Computed values

Task: estimate the r2SCAN meta-GGA result for MgGaAlS3Te (P1).
Answer: polycrystalline shear modulus in the Voigt-Reuss-Hill approximation 21.83 GPa, Young's modulus (Voigt–Reuss–Hill average) 55.77 GPa, ν (Hill average) 0.277, longitudinal acoustic velocity (polycrystalline average) 4.623 km/s, v_t (polycrystal) 2.567 km/s and Debye characteristic temperature from elastic data 292.4 K

Task: estimate the PET-MAD-S 1.6 (machine-learned potential) result for Sr2Pt2Al3 (C2/m).
Answer: polycrystalline shear modulus in the Voigt-Reuss-Hill approximation 39.78 GPa, Young's modulus (Voigt–Reuss–Hill average) 100.2 GPa, ν (Hill average) 0.260, longitudinal acoustic velocity (polycrystalline average) 4.225 km/s, v_t (polycrystal) 2.407 km/s and Debye characteristic temperature from elastic data 282.8 K